{"formula": "Ru-doped Σ13 (431)[-111] symmetric tilt GB in fcc Cu", "case": "substituted for Cu, areal solute concentration 1.02 atoms/nm²", "xc": "DFT-PBEsol", "remark": "the functionals differ on the solute's moment", "magnetic moment of the Ru impurity [μB]": 0.00}